At the PBEsol level, AgMnAlTe3 (Cm) (remark: not the ground state) shows an incompressibility of 47 GPa. At the HSE06 level, MgSc3O (Pmmm) shows an incompressibility of 78 GPa. At the PBEsol level, Al$_{3}$B$_{2}$P$_{3}$As$_{2}$ (No. 160) shows an incompressibility of 96 GPa. At the PBEsol level, FeIr7 (Fm-3m) (remark: not the ground state) shows an incompressibility of 338 GPa. At the EAM (force field) level, tetragonal Ti6MoWCo4 (#139) shows an incompressibility of 147 GPa. According to PET-OMAD-S (machine-learned potential), MoNb (No. 65) has an incompressibility of 202 GPa. At the PBEsol level, Pd$_{10}$MoTa (No. 12) shows an incompressibility of 219 GPa. At the vdW-DF3-opt2 level, Ag$_{2}$CaTe$_{2}$ (No. 164) shows an incompressibility of 48 GPa. According to PBEsol, GaZrCa (No. 129) has an incompressibility of 51 GPa. According to r2SCAN, Mn5As (Cmmm) (remark: doubtful: it relaxed to a cell whose proportions differ from the given one's by over 8%) has an incompressibility of 61 GPa. According to rVV10, V$_{2}$TiZrS$_{8}$ (No. 12) has an incompressibility of 43 GPa. At the PBEsol level, rhombohedral CrAlH6 (R-3) shows an incompressibility of 36 GPa. According to rVV10, ZnAt$_{2}$ (No. 137) has an incompressibility of 19 GPa. According to PET-MAD-S 1.6 (machine-learned potential), Zn$_{3}$Mg$_{3}$S$_{2}$TeSe$_{3}$ (No. 8) has an incompressibility of 54 GPa. According to PBEsol, ScLa$_{3}$O (No. 221) has an incompressibility of 62 GPa. At the PET-OMat-S (machine-learned potential) level, orthorhombic Nb3Mo3RuIr (Pmm2) shows an incompressibility of 233 GPa. According to PBEsol, Ag$_{4}$ScZr$_{3}$ (No. 107) has an incompressibility of 112 GPa. At the MACE-MPA-0 (machine-learned potential) level, HfNb$_{3}$CN$_{3}$ (No. 107) shows an incompressibility of 284 GPa. According to PET-MAD-S 1.6 (machine-learned potential), Li2InAlSe4 (I-42m) has an incompressibility of 38 GPa. According to PET-OMat-S (machine-learned potential), HgCd$_{3}$S$_{2}$Se$_{2}$ (No. 160) has an incompressibility of 48 GPa. According to PBEsol, LaNaTe$_{2}$ (No. 160) has an incompressibility of 28 GPa. At the vdW-DF-cx level, LiVCoAl (F-43m) shows an incompressibility of 144 GPa. At the PBEsol level, monoclinic Ga2SeTeS (Cc) shows an incompressibility of 32 GPa. At the PET-OMAD-S (machine-learned potential) level, Cd4S3Te (Cm) shows an incompressibility of 53 GPa.